Formula & Case & Theory & Remark & Result \\
\hline
H-saturated Si(100)-2×1 (two H per dimer, one on each Si) & band of the antisymmetric C-H stretch of CH3 bonded to O (the lower in wavenumber of 2 such; 2 modes per cell) at the reacting site after the step Si-H* + Si(nPr)(OMe)3 → Si-Si(nPr)(OMe)2* + MeOH, 1.2 nm² supercell & DFT-PBEsol & not checked against measurements; the product may have lower forms & absolute IR intensity A per cell (E-field perpendicular to the surface) 4.1 km/mol \\
indium-doped 4H-SiC (P6_3mc) containing 1.3×10²¹ cm⁻³ of substitutional In_C (2.78% of that sublattice) & ordered neutral h-site dopants, 4 Si neighbors, undoped-host lattice (r2SCAN), site sym. 3m, w/o SOC & TASK on r2SCAN geometries & not checked against measurements; another form is close in energy, and other methods may prefer it & theoretical bandgap shift upon doping, measured between the host-like band edges 0.168 eV \\
β-Si$_{3}$N$_{4}$ & Sb$_\text{N}$ center, q = -2, 3-fold coordinated N site, host N–Si bond lengths 1.73–1.74 Å & DFT-r2SCAN & - & Bader charge of one Si atom 3.0 Å from the defect center 3.05 e; Bader charge of one Si atom 3.2 Å from the defect center 3.07 e; Bader charge of one N atom 3.3 Å from the defect center -2.33 e; N Bader charge (mean of 3 atoms, 3.4 Å from defect centre) -2.31 e; N Bader charge (mean of 2 atoms, 3.5 Å from defect centre) -2.30 e; Bader charge of one Si atom 3.6 Å from the defect center 3.06 e \\
clean Mo(110) & p-toluidine adsorbed, 1.12 nm² periodic slab, gas held at 10 Pa & transition-state theory on r2SCAN+rVV10 & - & log10(θ) at adsorption-desorption equilibrium for the intact molecule, 250 °C, reactions ignored 0.0 \\
sixfold-coordinated site on ScF$_{3}$(100) & reaction ScI2* + F* → Sc vacancy + ScFI2(g) at a top Sc atom (originally bonded to 6 F), surface unit cell of 1.62 nm² & HSE06-D3(BJ)//r2SCAN+rVV10 & not checked against measurements; includes a rearrangement of the surface; the vacancy's form may be peculiar to r2SCAN+rVV10 & desorption energy (E$_{des}$) of the etch product 5.36 eV \\
amorphous mixed oxide of indium, gallium and zinc in the atomic proportions 4:1:1 & Ga atom (neighbours O at 1.82, 1.83 and 1.88 Å; nearest metal Ga at 2.98 Å; 2.65 Å from the defect) with the most spin in its sphere at an O vacancy holding one H (charge 0; as H on metal; the missing O was bonded to 3 In and 1 Ga; nearest metals In at 2.1 Å, In at 2.4 Å, Ga at 2.6 Å, In at 3.0 Å and In at 3.0 Å) & DFT-r2SCAN & a learned potential made the glass; this form is never the stable one in HSE06 & s-orbital spin population in the atom's PAW sphere 0.095 electrons; p spin population ρ$_{p}$ inside the atom's PAW sphere 0.116 electrons; d-orbital spin population in the atom's PAW sphere 0.007 electrons \\
SiO$_{2}$ (amorphous, surface OH: 4.1 nm⁻²) & band of the O-H stretch of weakly hydrogen-bonded OH bonded to Si (the lower in wavenumber of 2 such; one mode per cell) at the reacting site before the step O-H* + O-MoCl4* → (O)2MoCl3* + HCl (earlier: MoCl5 binds at O-H and loses Cl as HCl), 1.5 nm² supercell & DFT-PBEsol & such values missed their lab check in r2SCAN+rVV10; one small patch, and a learned potential made the glass & harm. freq. 3339 cm⁻¹ \\
surface reaction CH$_{3}$NCHC_ads → CH$_{2}$NCHC_ads + H_ads on CoSi(100), Co/Si termination & - & r2SCAN+rVV10//rev-vdW-DF2 & the same calculation in rev-vdW-DF2 missed its lab check; the slab's lower magnetic state isn't used & activation barrier relative to the adsorbed reactant 1.40 eV \\